r2SCAN+rVV10 gives a surface Ru atom (bonded to 9 Ru, and to 2 C of the adsorbate; 0.1 Å above the adsorbate-free surface's top heavy atom; one of 3 alike) beside intact adsorbed benzaldehyde on bare Ru(0001) (coverage 0.99 per nm²) a min. Ru-Ru bond distance of 2.63 Å, a maximum Ru–Ru bond length of 2.82 Å, a shortest Ru(surface)–C(adsorbate) bond length of 2.22 Å and a d_max(Ru–C) to the adsorbate of 2.32 Å.